{"formula": "B2 ZnSc", "xc": "HSE06", "theoretical band-gap energy [eV]": 0.00}
{"formula": "NiYC2", "sg": "Amm2", "xc": "r2SCAN", "bulk modulus B0 [GPa]": 166}